First-principles data

transition-state theory on r²SCAN+rVV10 run on amorphous SiO2 surface bearing 4.1 OH groups per nm², reaction WF6 → WF5* + F* at a full inhibitor layer of (dimethylamino)trimethylsilane (bound by SiMe3(NMe2) + H* → SiC3H9* + C2H7N; 2.8 per nm²), 1.45 nm² supercell, gas pressure 10 Pa (remark: not checked against measurements; from a constrained structure, not a true saddle; includes a rearrangement of the surface; one patch of a glass that a learned potential made; the slab has a lower form; with estimated vibrations) finished: log10(A / s⁻¹) for the reaction from the adsorbed state at 400 °C = 10.6, log10 of the first-order rate constant for reaction of the adsorbed species, in s⁻¹, at 400 °C = 5.3
r²SCAN ΔSCF on r²SCAN+rVV10 geometries run on clean α-Al2O3(0001), surface Al atom (bonded to 3 O, and to Br of the adsorbate; 0.4 Å above the adsorbate-free surface's top heavy atom; one of 3 alike) beside reacted SiBr4 (split into Br3Si (on Al and O) and Br (on Al)), at a coverage of 0.73/nm² (remark: its lab check passed, but had no case like this; other products may be lower) finished: Al 2p3/2 core-level shift with respect to the substrate line = 0.52 eV, Al 2p3/2 BE shift from the substrate line (initial-state part only) = 0.36 eV, Al 2p3/2 core-level shift from the substrate line (final-state part only) = 0.16 eV
RPBE//rev-vdW-DF2 run on the reaction Al(CH3)3I* + MoI3* → Al(CH3)2I* + Mo(CH3)I3* on Mo(110) (remark: an adsorbate has partly split; a pose with a barely broken bond is lower; a bond is so stretched that an adsorbate may be little more than its pieces; close to its periodic image, so may depend on the cell's size; the barrier may be far too high, as the path may not begin at the reactant's lowest pose; only an estimate, as no saddle converged; a reactant or product has no intact minimum) finished: activation barrier from reactants adsorbed at infinite separation = 0.75 eV
r²SCAN+rVV10 run on a 4-atom Ru cluster on TiN(111), with a full layer of NH in the places of the next N, lowest heaped or upright form (remark: an idealized termination) finished: shortest Ru-Ru bond length in the cluster = 2.23 Å, d_min(N_surf) = 2.00 Å, net Bader charge of the cluster = 0.63 e, Hirshfeld-partitioned net spin moment on the supported cluster = 3.7 Bohr magnetons, E_adh (vs. isolated cluster at its as-adsorbed geometry, positive if bound) = 4.22 eV
optB88-vdW//rev-vdW-DF2 run on loss of one Cl atom from adsorbed MoOCl4 to the surface, forming MoOCl3* and Cl*, on Si-terminated MoSi2(112) in the tetragonal phase (remark: this method puts whole depositions too far uphill; the surface itself rearranges) finished: energy of reaction with all species adsorbed separately = -1.27 eV
HSE06 + Boltzmann transport with a constant relaxation time run on Pt2Al3 (P-3m1), r2SCAN structure (remark: the same calculation in r2SCAN missed its lab check on Hall coefficients for a constant mean free path) finished: ordinary low-field Hall coefficient RH for B ∥ a at 295 K (negative for electrons) = 4.42 ×10⁻¹⁰ m³/C, ordinary weak-field Hall coefficient at 295 K with the field along the c axis (negative for electron-like carriers) = 4.80 ×10⁻¹⁰ m³/C, low-field ordinary Hall constant at 295 K, averaged over field directions (positive if hole-like) = 4.54 ×10⁻¹⁰ m³/C
LAK on r²SCAN geometries run on Ga2O3 with an amorphous structure, Ga atom (bonded to 4 O; to 5 O without the defect; 3.24 Å from the defect) at interstitial H (charge -1; as a hydroxyl; nearest metals Ga at 2.4 Å, Ga at 2.4 Å, Ga at 2.5 Å, Ga at 2.8 Å and Ga at 3.2 Å) (remark: such values missed their lab check; a learned potential made the glass; metals trap two of the electrons, and in HSE06 such forms are almost never as stable as charge +1; includes a lasting rearrangement of the glass; the sign means little, as η is near 1) finished: ⁷¹Ga quadrupolar coupling constant C_Q = 19.2 MHz
DFT (r2SCAN) run on InGaZnO4 in a low-density amorphous state at 5.24 g/cm³, O atom (bonded to 2 In and 1 Ga; 3.60 Å from the defect) at an O vacancy holding one H (charge +1; as H on metal; the missing O was bonded to 2 In and 2 Zn; nearest metals In at 2.2 Å, Zn at 2.3 Å, Zn at 3.2 Å, In at 3.3 Å and Ga at 3.5 Å) (remark: not checked against measurements; a learned potential made the glass; includes a lasting rearrangement of the glass; without the cell's charged background, about 0.2 eV higher per unit of positive charge; with the core hole its sign may differ) finished: initial-state oxygen 1s core-electron binding energy minus its mean value in the film without defects = -0.11 eV, O 1s binding energy shift in the initial-state approximation, relative to the same atom without the defect = -0.13 eV
LAK on r²SCAN geometries run on non-crystalline In–Ga–Zn oxide with [In]:[Ga]:[Zn] = 2:2:1, 14 Zn atoms, no defects, quench #8 (remark: such values missed their lab check; a learned potential made the glass) finished: mean absolute ⁶⁷Zn quadrupolar coupling constant C_Q over all sites = 22.0 MHz, mean absolute value of C_Q (e²qQ/h) for ⁶⁷Zn in the 11 ZnO4 polyhedra = 21.6 MHz, mean absolute value of C_Q (e²qQ/h) for ⁶⁷Zn in the 3 ZnO5 polyhedra = 23.5 MHz
rev-vdW-DF2//r²SCAN+rVV10 run on amorphous HfF4 model, reaction Hf(acac)3* + F* → Hf vacancy + HfF(acac)3(g) at a top Hf atom (originally bonded to 6 F), simulation cell with a 1.39 nm² cross-section parallel to the surface (remark: not checked against measurements; a state may be metastable; crowded by its periodic images; includes a rearrangement of the surface; one site of one small amorphous model) finished: desorption energy of the volatile etch product = 2.57 eV
LAK on r²SCAN geometries run on amorphous In-Ga-Zn oxide (In:Ga:Zn = 3:1:1), In atom (neighbours O at 2.09, 2.10, 2.16, 2.17 and 2.17 Å; nearest metal In at 3.22 Å; 2.23 Å from the defect) at an O vacancy (charge +1; the missing O was bonded to 2 In and 1 Ga; nearest metals Ga at 1.9 Å, In at 2.2 Å, In at 2.6 Å, In at 3.5 Å and In at 3.7 Å) (remark: not checked against measurements; a learned potential made the glass; it may ionize in a larger cell; the isotropic part lacks core polarization; this form is never the stable one in HSE06) finished: a_iso(¹¹⁵In) = 160 MHz, smallest-magnitude principal value of the ¹¹⁵In hyperfine tensor = 151 MHz, principal hyperfine parameter Aii of ¹¹⁵In (second largest in magnitude) = 153 MHz, strongest principal hyperfine coupling to the indium-115 nucleus = 178 MHz
RPBE//rev-vdW-DF2 run on reaction 2 TaCl5(g) + 6 [Al(CH3)2Cl]2(g) → Ta2Al(s) + 11 Al(CH3)Cl2(g) + 13 CH3(g) (remark: this method missed its lab check, putting depositions too far uphill) finished: reaction energy (electronic) = 24.53 eV, reaction Gibbs energy at 200 °C with all gaseous species at partial pressures of 1 bar = 11.09 eV, reaction Gibbs energy at 300 °C with all gaseous species at partial pressures of 1 bar = 8.64 eV, reaction Gibbs energy at 400 °C with all gaseous species at partial pressures of 1 bar = 6.20 eV